Simulation summary

PBEsol+DMFT gives a (010) surface slab of MnCr2TaO8 (ca. 10 Å thick, in the ordered crystal's own setting, outermost O sites occupied by S) a calculated band gap of 0.0 eV.
DFT (PBEsol) predicts that the (110) surface of Rb2PdH2 in I4/mmm (9.0 Å film) has a calculated band gap of 1.3 eV.
HSE12+SOC gives tetragonal Rh2NiGa3 in P4/mmm, No. 123 a calculated band gap of 0.0 eV.
PBEsol+D3(BJ) gives orthorhombic Be2SbN3 in Cmc21, No. 36 a calculated band gap of 1.9 eV.
DFT (PBEsol) predicts that the (11-20) face of trigonal SrCaAu2Zn2 in P-3m1, No. 164 (d_slab = 6.8 Å) has a calculated band gap of 0.0 eV.
HSEsol+SOC predicts that the (11-20) face of trigonal TiVMo2N4 in P3m1, No. 156 (d_slab = 5.6 Å) has a calculated band gap of 0.0 eV.
r2SCAN+D4 predicts that monoclinic InGa3TeSe3 in Cm, No. 8 has a calculated band gap of 1.0 eV.
hybrid DFT (HSE06) predicts that tetragonal HfTa4Nb5 in P4/mmm, No. 123 has a calculated band gap of 0.0 eV.
hybrid DFT (HSE06) gives the (001) surface of Hf3NiGe2 in Pnma (10.2 Å film) a calculated band gap of 0.0 eV.
hybrid DFT (HSE06) predicts that monoclinic Ca2Ir2Al3 in C2/m, No. 12 has a calculated band gap of 0.0 eV.
hybrid DFT (HSE06) gives the (11-20) face of hexagonal Co2Ni2InSb in P-6m2, No. 187 (d_slab = 8.5 Å) (remark: not the ground state) a calculated band gap of 0.0 eV.
DFT (r2SCAN) gives the (010) face of orthorhombic Hf5Zn in Cmmm, No. 65 (d_slab = 6.5 Å) a calculated band gap of 0.0 eV.